Simulation summary

compound, system, functional, enthalpy relative to the P21/c phase [meV per atom]
rutile titanium dioxide, under 7.5 GPa, LDA, 58.74